Computed values

I4/mmm In(001) on F-43m ScPtSb(110); r2SCAN+rVV10; shortest distance across 2.77 Å; interface dipole 0.0792 eV
SrNi4Sn2 (I4/mcm); r²SCAN; shear modulus 39 GPa; Young's modulus 105 GPa
cubic Rb2Te(110) deposited on cubic BaSnO3(110); r2SCAN+rVV10; work of separation 0.897 J/m²; shortest distance across 2.78 Å; interface dipole -1.39 eV
Pm-3m NbIr3(111) on P-3m1 TiTe2(0001), fit 2; r2SCAN+rVV10; work of separation 1.76 J/m²; shortest distance across 2.61 Å; contact potential 0.229 eV